Simulation summary

Task: estimate the r²SCAN with spin–orbit coupling result for p-type carriers in MoSeS (P-6m2) (remark: The undoped crystal's own electrons and holes change the coefficient by 10 μV/K or more up to 10¹⁸ per cm³ at 600 K and up to 10¹⁹ at 900 K, and the second set's often at heavier doping and lower temperature too. Those values hang on the gap, and on giving electrons and holes the same relaxation time. r2SCAN usually makes a gap too narrow. HSE06 gives these bands a gap of 0.97 eV).
Answer: thermopower at 600 K for a doping level of 1e+18 cm⁻³ 529 uV/K, thermopower at 600 K for a doping level of 1e+19 cm⁻³ 406 uV/K, thermopower at 600 K for a doping level of 1e+20 cm⁻³ 224 uV/K and thermopower at 600 K for a doping level of 1e+21 cm⁻³ 84 uV/K

Task: estimate the r²SCAN+rVV10 result for Mg<sub>3</sub>In<sub>2</sub>F<sub>8</sub> (C2/m).
Answer: Mg-projected ⟨ω<sub>ph</sub>⟩ 356 cm⁻¹, In-projected ⟨ω<sub>ph</sub>⟩ 77 cm⁻¹ and F-projected ⟨ω<sub>ph</sub>⟩ 289 cm⁻¹

Q: What does r²SCAN with spin–orbit coupling give for ordered Mg<sub>0.2</sub>Cd<sub>0.8</sub>Te (R3m)?
A: The 600 K thermoelectric power (TEP) without doping is -722 uV/K and the 900 K thermoelectric power (TEP) without doping is -492 uV/K.

Task: estimate the r2SCAN meta-GGA result for RbBC4N4 (I41/a) (remark: The slope is steeper than 3 meV/K, far beyond any that we have tested, so it's doubtful).
Answer: temperature derivative of the valence band maximum energy at room temperature without thermal expansion 1.82 meV/K, VBM ZPR (fixed lattice) 379 meV and phonon-induced shift of the valence band top at room temperature in a fixed cell 784 meV

Task: estimate the r²SCAN with spin–orbit coupling result for electrons in K3HoV2O8 (P-3m1).
Answer: thermopower at 900 K for a doping level of 1e+18 cm⁻³ -769 uV/K, thermopower at 900 K for a doping level of 1e+19 cm⁻³ -571 uV/K, thermopower at 900 K for a doping level of 1e+20 cm⁻³ -374 uV/K and thermopower at 900 K for a doping level of 1e+21 cm⁻³ -185 uV/K

Task: estimate the r2SCAN meta-GGA result for BaBiO(BO<sub>3</sub>) (Pnma) (temp. 300 K).
Answer: heat-carrier mean free path (median) 24 nm, median heat-carrier speed 1.9 km s⁻¹ and median τ of heat-carrying phonons 11 ps

Task: estimate the HSE06 hybrid DFT result for LiCa4B3N6 (Im-3m).
Answer: electronic contribution to the dielectric constant 3.92, refraction index 1.98, birefringence magnitude 0.000, optical reflectivity at photon energies below E<sub>g</sub> 0.108 and electronic dipole polarizability 20.9 Å³ per formula unit

Q: What does r²SCAN+U give for CaZnCoF<sub>6</sub> (P-31c)?
A: The rms displacement of Ca along c at 298 K is 0.083 Å, the rms vibrational amplitude of calcium in a direction perpendicular to c at 298 K is 0.093 Å, the rms displacement of Zn along c at 298 K is 0.106 Å, the rms vibrational amplitude of zinc in a direction perpendicular to c at 298 K is 0.085 Å, the rms displacement of Co along c at 298 K is 0.106 Å and the rms vibrational amplitude of cobalt in a direction perpendicular to c at 298 K is 0.082 Å.

Q: What does r²SCAN+rVV10 give for Pd<sub>2</sub>Se<sub>3</sub> (Cmcm)?
A: The phonon free energy at 50 K is 28 meV per atom, the phonon free energy at 100 K is 23 meV per atom, the phonon free energy at 200 K is 1 meV per atom, the phonon free energy at 298 K is -32 meV per atom, the phonon free energy at 600 K is -176 meV per atom and the phonon free energy at 1000 K is -426 meV per atom.

Task: estimate the r²SCAN with spin–orbit coupling result for alpha-NbO2 (I41/a) (remark: The undoped crystal's own electrons and holes change the coefficient by 10 μV/K or more up to 10¹⁹ per cm³ at 600 K and up to 10²⁰ at 900 K, and the second set's often at heavier doping and lower temperature too. Those values, of which some even have their sign reversed, hang on the gap, and on giving electrons and holes the same relaxation time. r2SCAN usually makes a gap too narrow. HSE06 gives these bands a gap of 1.49 eV; The holes are so heavy that they may hop rather than move in bands, which the calculation assumes).
Answer: intrinsic carrier concentration at 600 K 1.4e+18 per cm³ and intrinsic carrier concentration at 900 K 2.6e+19 per cm³

Task: estimate the r2SCAN meta-GGA result for YbF<sub>3</sub> (Pnma) (temp. 300 K).
Answer: frequency at 50% cumulative lattice thermal conductivity for 100 nm grains 65 cm⁻¹ and frequency at 90% cumulative lattice thermal conductivity for 100 nm grains 197 cm⁻¹

Task: estimate the r2SCAN meta-GGA result for Sr<sub>2</sub>BiAlS<sub>5</sub> (Cmc2<sub>1</sub>) (temp. 300 K).
Answer: κ<sub>ph</sub> ∥ a 2.5 W/m·K, b-direction phonon thermal conductivity k<sub>ph</sub> 0.90 W/m·K and LTC along the c-axis 0.94 W/m·K

Task: estimate the r²SCAN with spin–orbit coupling result for conduction-band electrons in Ag<sub>2</sub>SnSe<sub>3</sub> (Imm2) (remark: The undoped crystal's own electrons and holes change the coefficient by 10 μV/K or more up to 10¹⁹ per cm³ at 300 K, up to 10²⁰ at 600 K and up to 10²⁰ at 900 K, and the second set's often at heavier doping and lower temperature too. Those values hang on the overlap, and on giving electrons and holes the same relaxation time. r2SCAN can close a real gap).
Answer: peak τ-scaled power factor σS²/τ at room temperature 6.0 ×10¹⁰ W/(m K² s), peak τ-scaled power factor σS²/τ at 600 K 18 ×10¹⁰ W/(m K² s) and peak τ-scaled power factor σS²/τ at 900 K 27 ×10¹⁰ W/(m K² s)

Q: What does HSE06 with spin–orbit coupling give for CaCd2As2 (P-3m1)?
A: The intrinsic S<sub>aa</sub>(600 K) is -569 uV/K, the intrinsic S<sub>aa</sub>(900 K) is -395 uV/K, the Seebeck coefficient along c at zero doping and T = 600 K is -225 uV/K and the Seebeck coefficient along c at zero doping and T = 900 K is -35 uV/K.

Q: What does HSE06 hybrid DFT give for LiYbF<sub>4</sub> (I4<sub>1</sub>/a)?
A: The electronic contribution to the dielectric constant is 2.22, the refraction index is 1.49, the birefringence magnitude is 0.029, the optical reflectivity at photon energies below E<sub>g</sub> is 0.039 and the electronic dipole polarizability is 4.76 Å³ per formula unit.

Q: What does r2SCAN meta-GGA give for rock-salt CaO (Fm-3m) (at 300 K)?
A: The force from third-order IFCs as % of that from second-order IFCs at classical thermal displacements is 14, the four-phonon scattering as a percentage of all scattering of heat-carrying phonons is 10 and the percentage of lattice thermal conductivity from wave-like tunnelling is 1.